Computed values

r2SCAN+SOC run on Ni4GeSi [Pmn2_1, orthorhombic], (1 0 0) facet, 3.7 Å thick film finished: work function φ = 4.8 eV
LDA run on HfSi4C5 [I-4, tetragonal], (1 0 0) facet, 3.5 Å thick film finished: work function φ = 4.6 eV
PBEsol run on AgP2BiS6, substitutional silicon on the phosphorus site (SiP) (site 1 of 2) in a sheet, 1 in every 6 substituted finished: work function φ = 6.1 eV
LDA run on PbCd [R-3m, rhombohedral], (11-20) facet, 10.1 Å thick film finished: work function φ = 4.1 eV
PBEsol run on L12 Fe3Al, (1 1 1) facet, 10.4 Å thick film finished: work function φ = 4.9 eV
r2SCAN run on calcium boride [Pm-3m, cubic], (1 1 0) facet, 14.7 Å thick film finished: work function φ = 5.2 eV; vs experiment: CaB6 (Pm-3m): work function = 2.9 eV (effective Richardson value, thermionic emission)
PBEsol run on SnMg2Li [Cm, monoclinic], (0 1 0) facet, 8.1 Å thick film finished: work function φ = 3.8 eV
PBEsol run on Th2Al [I4/mcm], (101) surface, 6.7 Å film finished: work function φ = 3.3 eV
PBEsol run on NiCo2Si6 [P-3m1, trigonal], (11-20) facet, 7.5 Å thick film finished: work function φ = 5.1 eV
PBEsol run on AlNi2Y2 [Immm, orthorhombic], (1 0 0) facet, 6.2 Å thick film finished: work function φ = 3.5 eV
rVV10 run on FePTe3, neutral P-on-Te antisite in a sheet, 30-atom cell finished: work function φ = 4.6 eV
PBEsol run on Hf4CN [Cmmm], (100) surface, 7.6 Å film finished: work function φ = 3.7 eV
PBE run on PdAg3 [Pm-3m, cubic], (1 1 1) facet, 9.4 Å thick film finished: work function φ = 4.6 eV
PBE run on PtHfSi [Pnma, orthorhombic], (0 1 0) facet, 7.7 Å thick film finished: work function φ = 4.6 eV
PBEsol run on hexagonal molybdenum monophosphide, (11-20) facet, 6.4 Å thick film finished: work function φ = 4.6 eV
PBEsol run on PtCu3 [Pmmm], (110) surface, 8.7 Å film finished: work function φ = 5.0 eV
PBEsol run on MoFeAl6 [C2/m], (010) surface, 5.5 Å film (remark: doubtful) finished: work function φ = 4.5 eV
PBEsol run on GeSiCSn [R3m, rhombohedral], (11-20) facet, 5.6 Å thick film finished: work function φ = 4.8 eV
PBE run on Cu3Pt2 [R-3m, rhombohedral], (10-11) facet, 4.6 Å thick film finished: work function φ = 5.1 eV
PBE run on Pt3Sc2Si2 [Pbam, orthorhombic], (0 1 0) facet, 8.7 Å thick film finished: work function φ = 3.7 eV
PBEsol run on IrPtGe2 [Pmn21], (010) surface, 11.0 Å film finished: work function φ = 4.9 eV
optB88-vdW run on NiAs-type SnPt [P6_3/mmc, hexagonal], (10-10) facet, 7.1 Å thick film finished: work function φ = 4.4 eV
PBE run on HfSSe, substitutional bismuth on the hafnium site (BiHf) in a sheet, Bi doping level: 14.3% finished: work function φ = 6.1 eV
PBEsol run on copper(II) oxide [P4_2/mmc, tetragonal], (1 0 1) facet, 7.6 Å thick film finished: work function φ = 5.5 eV; vs experiment: CuO (C2/c): work function = 5.34 eV (photoelectric threshold of semiconductor, surface possibly not fully clean)